First-principles data

| Formula | Symmetry | System | Method | Remark | Result |
|---|---|---|---|---|---|
| Ni2PtCoFe2 | P4mm, no. 99 | -2.4% biaxial strain in the (110) plane | DFT-PBEsol | - | D(E) averaged from about 0.2 eV below to about 0.2 eV above EF 1.043 states/eV per atom; spin polarization near the Fermi level -57.34 %; maximum atom-resolved spin moment 2.677 Bohr magnetons; energy relative to the unstrained structure 11.54 meV atom⁻¹; mean in-plane normal stress in the tension-positive convention -6.918 GPa |
| Zn3Cd2S2Te3 | Cm | - | PBEsol+D3 | - | enthalpy of mixing ΔH_mix from the Imm2 end members Cd5S2Te3 and Zn5S2Te3 3.945 meV atom⁻¹ |
| Ag4PdY | R3m, no. 160 | - | r2SCAN-L | - | ΔHf -0.26 eV/atom |
| Ca2Pb3Bi2O2 | P-4m2 | - | MACE-MPA-0 (machine-learned potential) | - | ΔHf -0.99 eV/atom |
| Mg2Sb2Se3SI2 | Cm, no. 8 | - | DFT-PBEsol | - | compression modulus 36 GPa |
| RhLa2 | P-3m1, no. 164 | - | DFT-r2SCAN | without LO-TO splitting | highest optical phonon frequency at Γ 131 cm^-1 |
| NiBa2TeO6 | Fm-3m, no. 225 | - | DFT-HSE06 | not the ground state | ΔHf -2.02 eV/atom |
| Nb2HfN | P4/nmm, no. 129 | - | vdW-DF | - | cell volume per atom 15.6 Å³/atom |
| AuYOS | Cmme, no. 67 | - | DFT-PBEsol | - | lowest zone-center optical phonon frequency (negative if imaginary) 37.48 cm^-1 |
| Sn3Pb5 | P-43m | - | SG4 | - | ΔHf 0.27 eV/atom |
| InTi5 | P-62m, no. 189 | -1% biaxial strain in the (0001) plane | DFT (LDA) | - | D(E) averaged from about 0.2 eV below to about 0.2 eV above EF 0.996 states/eV per atom |
| Al2GaP3 | Imm2, no. 44 | +2% biaxial strain in the (001) plane | DFT-r2SCAN | - | cell volume per atom 20.8 Å³/atom |
| W2CuCoP4 | P-3m1, no. 164 | - | SevenNet-0 (machine-learned potential) | - | elastic constant C11 142.1 GPa; elastic constant C12 135.3 GPa; elastic constant C13 152.5 GPa; elastic constant C33 245.8 GPa; elastic constant C44 33.30 GPa |
| InZn2LiO4 | I-42m, no. 121 | - | PET-MAD-S 1.6 (machine-learned potential) | - | lowest zone-center optical phonon frequency (negative if imaginary) 127.3 cm^-1; directionally averaged lattice thermal conductivity κL at 300 K 14.90 W/(m·K); lattice thermal conductivity κ⊥ (normal to c) at 300 K 15.01 W/(m·K); phonon thermal conductivity along the c-axis at 300 K 14.69 W/(m·K); average lattice thermal conductivity of the isotopically pure crystal at 300 K 15.30 W/(m·K) |
| InAg2BSe4 | I-4, no. 82 | - | MACE-MPA-0 (machine-learned potential) | - | lowest zone-center optical phonon frequency (negative if imaginary) 31.15 cm^-1 |
| SnPdYLi | F-43m, no. 216 | - | DFT-PBEsol | - | compression modulus 92 GPa |